Formula; System; Theory; Remark; Result
clean Si(100)-p(2×2) with buckled dimers; "band of the umbrella of CH3 bonded to N (mixed with the antisymmetric deformation of CH3 bonded to Si; 2 modes per cell) at the reacting site after the step SiMe3(NMe2) → SiMe3* + NMe2*, slab model with a cell area of 1.2 nm²"; rev-vdW-DF2; "not checked against measurements; the product may have lower forms"; infrared intensity (per cell, field normal to the surface) 2.8 km/mol
β-phase Si₃N₄ (0001) surface with areal densities of 6.0 NH₂/nm² and 6.0 NH/nm²; "band of the antisymmetric Mo-C stretch of C bonded to Mo and O (mixed with the skeletal bend at C bonded to Mo and O; 2 modes per cell) at the reacting site after the step Mo(CO)6 → Mo(CO)5* + CO, slab model with a cell area of 1.5 nm²"; r2SCAN+rVV10; "not checked against measurements; the product may have lower forms"; infrared intensity (per cell, field normal to the surface) 0.2 km/mol
α-cristobalite SiO2(101) with 4.9 single silanols per nm²; "band of the wag of SiH2 bonded to I and O (mixed with the bend of OH bonded to Si; one mode per cell) at the reacting site before the step O-SiH2I* + H2O → O-SiH2(OH)* + HI (earlier: SiH2I2 binds at O-H and loses I as HI), 1.6 nm² cell"; rev-vdW-DF2; not checked against measurements; infrared intensity (per cell, field normal to the surface) 99 km/mol
hydroxylated m-HfO₂(-111) surface (OH coverage: 2.3 nm⁻² terminal, 2.3 nm⁻² bridging); "band of the bend of OH bonded to two Hf (the 3rd highest in wavenumber of 5 such; one mode per cell) at the reacting site after the step O-H* + HfBr4 → O-HfBr3* + HBr, slab model with a cell area of 1.3 nm²"; r2SCAN+rVV10; "not checked against measurements; the product may have lower forms"; infrared intensity (per cell, field normal to the surface) 72 km/mol
amorphous Al2O3 with 7.2 OH per nm²; "band of the O-H stretch of OH bonded to two Al (the highest in wavenumber of 3 such; one mode per cell), 1.1 nm² cell"; GGA-PBEsol; "not checked against measurements; one small patch, and a learned potential made the glass; rough, from few k-points"; infrared intensity (per cell, summed over both in-plane directions) 26 km/mol
AlN(10-10) surface with each top-layer Al capped by one NH₂ and each top-layer N by one H; "band of the Al-N stretch of NH bonded to Al and Hf (mixed with the motion of the slab's own bonds; one mode per cell) at the reacting site after the step N-H* + Hf(NEtMe)4 → N-Hf(NEtMe)3* + HNEtMe, slab model with a cell area of 0.9 nm²"; GGA-PBEsol; "not checked against measurements; the product may have lower forms; rough, from few k-points"; infrared intensity (per cell, summed over both in-plane directions) 63 km/mol